Computed values

## PdNb2S6 (space group C2/m), +2.4% biaxial strain in the (010) plane
rVV10 results
density of states within about 0.2 eV of the Fermi level: 0.182 states/eV per atom
energy relative to the unstrained cell: 7.781 meV/atom
mean in-plane stress, positive in tension: 2.451 GPa

## Ca4NiCo3 (space group Pmm2, no. 25)
DFT (PBEsol) results
density of states within about 0.2 eV of the Fermi level: 0.933 states/eV per atom
spin polarisation near the Fermi level: -45.24 %
largest spin moment on one atom: 0.937 μB

## SnPtS3Te (space group P3m1, no. 156), uniaxially strained by -1.6% along [11-20]
rev-vdW-DF2 results
density of states within about 0.2 eV of the Fermi level: 0.411 states/eV per atom
energy relative to the unstrained cell: 1.440 meV/atom
uniaxial stress, positive in tension: -1.225 GPa

## niobium disulfide (NbS2), atomically thin sheet, uniaxially strained in-plane by +2%, normal to a shortest lattice vector
DFT (PBEsol) results
density of states within about 0.2 eV of the Fermi level: 0.609 states/eV per atom
energy relative to the unstrained cell: 2.849 meV/atom
uniaxial stress, positive in tension: 1.651 N/m